Computed values

At the HSE level, iodine(III) fluoride (Pnma, #62) shows a theoretical minimum direct energy gap of 3.65 eV.

In the lab, LiAlH4 (P21/c) shows a density of 0.917 g/cm³ (relative density). At the r2SCANh level, alpha-lithium alanate (P2$_{1}$/c, #14) shows a theoretical minimum direct energy gap of 6.06 eV, a D$_{calc}$ of 0.94 g/cm^3 and a ΔE vs. competing phases of 27 meV atom⁻¹.

According to r2SCANh, GaIrWO$_{6}$ (P4$_{2}$nm, #102) has a theoretical minimum direct energy gap of 1.73 eV, a theoretical energy gap including spin-orbit interaction of 1.49 eV, a D$_{calc}$ of 9.50 g/cm^3 and a ΔE vs. competing phases of 65 meV atom⁻¹.

At the HSE level, Na$_{2}$Mn$_{2}$S$_{3}$ (C2/c, #15) shows a theoretical minimum direct energy gap of 3.53 eV.

According to HSE, BaMn$_{3}$S$_{4}$ (P3$_{1}$21, #152) has a theoretical minimum direct energy gap of 3.44 eV and a D$_{calc}$ of 3.60 g/cm^3.

According to r2SCANh, BaSrVWO$_{6}$ (R-3, #148) has a theoretical minimum direct energy gap of 1.65 eV, a D$_{calc}$ of 6.97 g/cm^3 and a ΔE vs. competing phases of 73 meV atom⁻¹.

According to r²SCAN, GeSi$_{2}$O$_{2}$ (P1, #1) has a theoretical minimum direct energy gap of 0.58 eV.

At the r²SCAN level, Mg$_{2}$ZrO$_{3}$ (P6$_{3}$/mmc, #194) shows a theoretical minimum direct energy gap of 2.29 eV.

At the HSE level, ZnWO$_{3}$ (Fddd, #70) shows a theoretical minimum direct energy gap of 1.68 eV, a D$_{calc}$ of 8.46 g/cm^3 and a ΔE vs. competing phases of 95 meV atom⁻¹.

At the r2SCAN+rVV10 level, BiGa$_{4}$Mo$_{4}$Sb$_{3}$Se$_{20}$ (P1, #1) (spin-unpolarized) shows a theoretical minimum direct energy gap of 0.97 eV.

According to r2SCANh, Lu$_{2}$MgTaO$_{5}$N (Pc, #7) has a theoretical minimum direct energy gap of 5.11 eV, a theoretical energy gap including spin-orbit interaction of 4.92 eV, a D$_{calc}$ of 9.36 g/cm^3 and a ΔE vs. competing phases of 58 meV atom⁻¹.

At the r2SCAN+rVV10 level, phosphorus(III) oxide (I-4, #82) shows a theoretical minimum direct energy gap of 4.25 eV.

According to HSE06+D3, Fe$_{2}$HfSe$_{4}$ (C2/c, #15) has a theoretical minimum direct energy gap of 1.33 eV and a D$_{calc}$ of 6.41 g/cm^3.

At the HSE level, CaSc$_{2}$GaZrN$_{5}$ (P3m1, #156) shows a theoretical minimum direct energy gap of 2.47 eV and a theoretical energy gap including spin-orbit interaction of 1.83 eV.

At the HSE level, O1-NiO2 (P-3m1) shows a theoretical minimum direct energy gap of 2.75 eV.

At the HSE level, Zn3MoO6 (C2) shows a theoretical minimum direct energy gap of 3.24 eV.

According to HSE, PdSiS3 (Cmmm) has a theoretical minimum direct energy gap of 2.41 eV.

According to HSE, MgV$_{2}$S$_{3}$ (R-3c, #167) has a theoretical minimum direct energy gap of 3.22 eV.

At the HSE level, SnMoO$_{4}$ (C2/c, #15) shows a theoretical minimum direct energy gap of 2.85 eV.

At the HSE level, GaAsSe (Pbam, #55) shows a theoretical minimum direct energy gap of 2.08 eV.

At the r2SCAN+rVV10 level, SrHfS4 (C2/m) shows a theoretical minimum direct energy gap of 1.03 eV.

At the HSEsol level, CsBPO$_{4}$F (P3, #143) shows a theoretical minimum direct energy gap of 8.16 eV, a D$_{calc}$ of 3.70 g/cm^3 and a ΔE vs. competing phases of 24 meV atom⁻¹.

At the r2SCAN+rVV10 level, Zn2AuSbO6 (P21/c) shows a theoretical minimum direct energy gap of 2.14 eV.

At the r2SCAN+rVV10 level, ZrNb2O7 (P2/c) shows a theoretical minimum direct energy gap of 3.33 eV.